Simulation summary

## Σ3(111) grain boundary in iron decorated with niobium and tin
VASP (PBEsol) results
GB segregation energy: -1.13 eV per solute
grain-boundary expansion e_GB: 1.48 angstrom

## Σ3(111) grain boundary in iron decorated with hafnium and tungsten
Our DFT code (PBE) results
GB segregation energy: -0.913 eV per solute
grain-boundary expansion e_GB: 1.46 angstrom

## Σ3(111) grain boundary in iron decorated with carbon and tungsten
spin-polarised PBE results
GB segregation energy: -0.743 eV per solute
embrittling potency: -0.491 eV per solute
segregation energy of the most weakly bound solute: -0.418 eV
grain-boundary expansion e_GB: 0.881 angstrom

## Al-doped Ta Σ3(111) grain boundary
Our DFT code (PBE) results
GB segregation energy: -1.35 eV per solute
embrittling potency: -0.237 eV per solute
segregation energy of the most weakly bound solute: -1.35 eV
grain-boundary expansion e_GB: 0.558 angstrom